Simulation summary

ScTa5C6 [C2/m]
functional: r²SCAN
bulk elastic modulus: 312 GPa

Cs2HgSnS4 [P-1]
functional: r2SCAN+rVV10
bulk elastic modulus: 11 GPa

Cr₂GaO₅ [Cmcm]
functional: r2SCAN+rVV10
bulk elastic modulus: 208 GPa

Bi₃Nd₄Te [I4/mmm]
functional: r2SCAN+rVV10
bulk elastic modulus: 59 GPa